{"formula": "Ra₂Rh₃O₈", "sg": "P1̄", "xc": "HSE06", "calculated electronic band gap [eV]": 1.51}
{"formula": "LaCoSeO6", "sg": "P312", "xc": "HSE06", "calculated electronic band gap [eV]": 4.31}
{"formula": "BaPt₂SbAs", "sg": "P2₁/m", "xc": "HSE06", "calculated electronic band gap [eV]": 0.00}
{"formula": "Mg2PdBi2", "sg": "Ibam", "xc": "HSE06", "calculated electronic band gap [eV]": 0.00}
{"formula": "PmCrWO₆", "sg": "P3̄1c", "xc": "HSE06", "remark": "4f levels left out", "calculated electronic band gap [eV]": 3.68}
{"formula": "Ta₄CoRh₅", "sg": "P1̄", "xc": "r2SCAN", "calculated electronic band gap [eV]": 0.00}
{"formula": "ZnPtF₆", "sg": "R3̄", "xc": "HSE06", "calculated electronic band gap [eV]": 4.37}
{"formula": "Ta₃Ag", "sg": "Cmmm", "xc": "r2SCAN", "calculated electronic band gap [eV]": 0.00}
{"formula": "KYCu₂As₂", "sg": "P3̄m1", "xc": "HSE06", "calculated electronic band gap [eV]": 0.00}
{"formula": "EuGa₂Si₂O₈", "sg": "P3̄", "xc": "HSE06", "calculated electronic band gap [eV]": 2.15}
{"formula": "SrCa2(PO4)2", "sg": "R-3m", "xc": "HSE06", "calculated electronic band gap [eV]": 7.45}
{"formula": "MnAu₆Zn", "sg": "C2/m", "xc": "r2SCAN", "calculated electronic band gap [eV]": 0.00}
{"formula": "C₁₆H₁₂Cd₃N₂O₁₆", "sg": "P1̄", "xc": "HSE06", "calculated electronic band gap [eV]": 4.06}
{"formula": "LaY2Pd2AgIn3", "sg": "Amm2", "xc": "r2SCAN", "calculated electronic band gap [eV]": 0.00}
{"formula": "tetragonal BaTiO₃", "xc": "GW (G0W0 from r2SCAN)", "calculated electronic band gap [eV]": 3.51, "observed": "band gap = 3.2 eV (tetragonal)"}
{"formula": "Li₄PdSnO₆", "sg": "C2", "xc": "HSE06", "calculated electronic band gap [eV]": 3.63}